{"compound": "Co3Ga2Ge", "space_group": "Cmmm", "method": "r²SCAN", "electrons per atom (filled shells, Co 3d)": 8.0, "band centre from the Fermi level (filled shells, Co 3d) [eV]": -1.88, "electrons per atom (filled shells, Ga 4s)": 1.0, "band centre from the Fermi level (filled shells, Ga 4s) [eV]": -7.95, "electrons per atom (filled shells, Ga 4p)": 2.4, "band centre from the Fermi level (filled shells, Ga 4p) [eV]": -4.80}
{"compound": "GdAg3P2S8", "space_group": "C2/c", "method": "r²SCAN", "magnetic moment [μB per atom]": 0.50}
{"compound": "TlCrSn2Cl8", "space_group": "P-1", "method": "r²SCAN+U+rVV10", "magnetisation [T]": 0.11}
{"compound": "Sc5RhIr4", "space_group": "P4/mmm", "method": "r²SCAN", "states at the Fermi level [per eV per atom]": 0.21}
{"compound": "YCu9Ag2", "space_group": "R-3m", "method": "r²SCAN", "elastic constant (C11) [GPa]": 187, "elastic constant (C12) [GPa]": 97.3, "elastic constant (C13) [GPa]": 94.4, "elastic constant (C33) [GPa]": 201, "elastic constant (C44) [GPa]": 46.1, "elastic constant (C14) [GPa]": 5.8}
{"compound": "Li2BaMnV2O8", "space_group": "P-3", "method": "r²SCAN+U", "bulk over shear modulus": 1.92, "longitudinal sound speed [km/s]": 5.85, "transverse sound speed [km/s]": 3.24, "mean sound speed [km/s]": 3.61, "Debye temperature [K]": 464, "minimum lattice thermal conductivity [W/(m K)]": 1.3}
{"compound": "Ca2PdGe", "space_group": "P21/m", "method": "r²SCAN", "states at the Fermi level per eV per atom of its element (Ca 3d)": 0.14, "states at the Fermi level per eV per atom of its element (Pd 4d)": 0.13, "states at the Fermi level per eV per atom of its element (Ge 4s)": 0.006, "states at the Fermi level per eV per atom of its element (Ge 4p)": 0.40}
{"compound": "Y3Nb2Al9", "space_group": "Immm", "method": "r²SCAN", "unscreened plasma energy of free electrons [eV]": 2.00, "least unscreened plasma energy over polarisations [eV]": 1.61, "lowest plasmon [eV]": 15.01, "sunlight absorbed by an opaque piece [%]": 45, "daylight through a 10 nm film [%]": 21, "width of hyperbolic range [eV]": 0.00}
{"compound": "rubidium manganate", "space_group": "Pnma", "method": "HSE", "theoretical least direct gap [eV]": 1.90}
{"compound": "Pt2InSn", "space_group": "P-6m2", "method": "r²SCAN", "field gradient Vzz (In) [×10²¹ V/m²]": 8.44, "field gradient's asymmetry (In)": 0.00, "quadrupole coupling size (In) [MHz]": 158, "highest NQR line (In) [MHz]": 26.3, "field gradient Vzz (Sn) [×10²¹ V/m²]": 6.39, "field gradient's asymmetry (Sn)": 0.00}
{"compound": "Ba2Pd4GeBi3", "space_group": "P-4m2", "method": "r²SCAN+rVV10", "mean Bader charge (Ba) [e]": 1.28, "mean Bader charge (Pd) [e]": -0.61, "mean Bader charge (Ge) [e]": -0.10, "mean Bader charge (Bi) [e]": -0.01}
{"compound": "ScMgIr2", "space_group": "Fm-3m", "method": "r²SCAN", "interband ε2 (3 eV)": 9.2, "interband ε2 (5 eV)": 14}
{"compound": "BaRhZn3", "space_group": "Pm-3m", "method": "r²SCAN", "plasma frequency [eV]": 4.41, "rms Fermi velocity [×10⁵ m/s]": 5.76, "resistivity times mean free path [×10⁻¹⁶ Ω m²]": 16.3}
{"compound": "KInTe2", "space_group": "I4/mcm", "method": "r²SCAN+rVV10", "quadrupole coupling size (In) [MHz]": 46.1, "highest NQR line (In) [MHz]": 7.68, "field gradient Vzz (Te) [×10²¹ V/m²]": -37.4, "field gradient's asymmetry (Te)": 0.38}
{"compound": "ordered Ta0.1875Nb0.8125", "space_group": "Amm2", "method": "r²SCAN", "electrons per atom (filled shells, Ta 5d)": 3.9, "band centre from the Fermi level (filled shells, Ta 5d) [eV]": -1.68, "electrons per atom (filled shells, Nb 4d)": 4.3, "band centre from the Fermi level (filled shells, Nb 4d) [eV]": -1.65}
{"compound": "LaPd5Ga2", "space_group": "Immm", "method": "r²SCAN", "electrons per atom (filled shells, La 5d)": 1.9, "band centre from the Fermi level (filled shells, La 5d) [eV]": -2.60, "electrons per atom (filled shells, La 4f)": 0.2, "band centre from the Fermi level (filled shells, La 4f) [eV]": -2.16, "electrons per atom (filled shells, Pd 4d)": 9.3, "band centre from the Fermi level (filled shells, Pd 4d) [eV]": -3.13}